Simulation summary

Calculations on MgNb3Ir4 in P4/mmm with r2SCAN meta-GGA yield a formation energy from the elements of -0.55 eV per atom.